DFT results

According to r2SCAN, F_{i} diffusion in fcc gold (path: the lowest for long-range travel) has a migration barrier Em of 0.37 eV. At the ωB97M-V/SMD//B3LYP-D4 with no outer waters level, [Ni(C3H6NO3)(H2O)4]⁺(aq) (octahedral, triplet, ligand bound by 1 amine N and 1 carboxyl O, protonated at alcohol O; ligand, in any protonation state: L-serinate) shows an IAO net charge q(Ni) of 1.37 e, an intrinsic atomic orbital charge on the L-serinate ligand of -0.65 e, a mean q_IAO per H₂O ligand of 0.07 e, a q_IAO(most positive H) of 0.433 e and a net spin population (α − β) on Ni of 1.75. At the PBEsol ΔSCF on r2SCAN+rVV10 geometries level, a C atom (in C8H26N4Zr; bonded to 3 H and N; one of 8 alike) of reacted Zr(NMe2)4 (turned into C8H26N4Zr (with H2 from the slab, on O)) on amorphous SiO2 with 4.1 OH per nm² (coverage 0.69 per nm²) (remark: its lab check passed, but had no case like this; one small patch, and a learned potential made the glass; the surface is metastable, as it has a lower form; other products may be lower) shows a binding energy Eb of the carbon 1s level with respect to the vacuum level of the surface without adsorbates (calibrated to one measured line) of 291.34 eV. At the ωB97M-V//r2SCAN+rVV10 level, the reaction O-H* + AlEt3 → O-AlEt2* + C2H6 (first ligand exchange) on amorphous HfO2 surface bearing 6.7 OH groups per nm² (slab model with a 1.19 nm² lateral cell) (remark: not checked against measurements; one patch of a glass that a learned potential made) shows a precursor-state adsorption energy before reaction (negative = bound) of -2.00 eV, a reaction energy with both reactants and products at infinite separation of -3.23 eV, an energy change from the separated reactants to the separated products, at the energetically preferred site found of -3.52 eV, an energy of reaction from isolated reactants to adsorbed products, before any product desorbs of -3.57 eV and a product desorption energy of 0.35 eV. At the RPBE on r2SCAN geometries level, Si-for-Ta substitution in amorphous Ta50N32O18 (mean of the per-site values) (remark: not checked against measurements; a learned potential made the glass; some hops don't start from their lowest state; some hops differ from the host atom's; sites were chosen for an easy hop of the host's atom) shows a vacancy binding energy, Eb, with a neighbouring Ta vacancy (positive if attractive) of 0.53 eV and a relative activation energy for vacancy hopping vs Ta (barrier difference less binding) of -0.71 eV. At the PBEsol level, wurtzite Al0.67Sc0.33N doped with Ti (6.25% of cation sites), charge-compensated by cation vacancies (2.08% of cation sites) (σ = 0, single SQS configuration, Al28Sc16Ti3N48) shows an ε⊥(0) relative to c at fixed strain of 10.77 and an εzz (static, z ∥ c) at constant strain of 19.40. According to binary-encounter-Bethe (BEB) theory on Hartree-Fock orbitals with an ωB97M-V threshold, gaseous CF2BrI (name: bromodifluoroiodomethane) (remark: not checked against measurements) has a Maxwellian electron-impact ionization rate coefficient at Te = 2 eV of 3.2e-16 m³/s, a Maxwellian electron-impact ionization rate coefficient at Te = 3 eV of 2.6e-15 m³/s, a Maxwellian electron-impact ionization rate coefficient at Te = 5 eV of 1.7e-14 m³/s and a Maxwellian electron-impact ionization rate coefficient at Te = 10 eV of 8.3e-14 m³/s. At the a collision-limit estimate on r2SCAN-D4//PBE0-D3(BJ) level, the gas-phase reaction [Mg(OEt)2]2 → 2 Mg(OEt)2 (remark: not checked against measurements) shows a log10 k∞ (s⁻¹), upper bound, 200 °C of -11.8, a log10 k∞ (s⁻¹), upper bound, 300 °C of -6.3 and a log10 k∞ (s⁻¹), upper bound, 400 °C of -2.4. At the PBEsol level, zinc substituting for boron in c-boron arsenide (in the q = -1 charge state) shows a radial distance R of the 4 nearest As atoms from Zn of 2.26 Å and a longitudinal force constant ΦL(Zn–As) for the 4 As atoms nearest to Zn of 10.7 eV/Å². At the CCSD(T)//ωB97X-D3(BJ) level, the gas-phase dissociative electron attachment e⁻ + S(OH)(OEt) → S(OH) + OEt⁻ (remark: not checked against measurements) shows a thermodynamic threshold energy at 0 K of 1.12 eV. According to r2SCAN + T-matrix and Boltzmann transport, bromine substituting for nitrogen in wurtzite aluminum nitride (charge state +2, free-carrier scattering neglected, defect concentration 1 × 10²⁰ cm⁻³) (remark: this method missed its lab check on dopants that give free carriers) has a mean inverse phonon lifetime at 2 THz from the defect mass difference alone of 0.82 ns⁻¹, a mean inverse phonon lifetime at 3 THz from the defect mass difference alone of 5.7 ns⁻¹, a mean inverse phonon lifetime at 4 THz from the defect mass difference alone of 31 ns⁻¹, a mean inverse phonon lifetime at 6 THz from the defect mass difference alone of 200 ns⁻¹, a mean inverse phonon lifetime at 8 THz from the defect mass difference alone of 60 ns⁻¹ and a mean inverse phonon lifetime at 12 THz from the defect mass difference alone of 88 ns⁻¹. According to harmonic transition-state theory on optB88-vdW//rev-vdW-DF2, the reaction N2* → 2 N* on Si-terminated MnP-type RhSi(011) (axes b < a < c) (remark: the same calculation in rev-vdW-DF2 missed its lab check on barriers; a much lower path may exist) has a 200 °C forward rate constant, log10(k/s⁻¹) of -22.4, a 300 °C forward rate constant, log10(k/s⁻¹) of -16.9, a 400 °C forward rate constant, log10(k/s⁻¹) of -13.0, a log10(k_rev/s⁻¹) at 300 °C, per site at unit coverages of -0.8 and a base-10 logarithm of the reactive sticking coefficient at 300 °C of -28.8.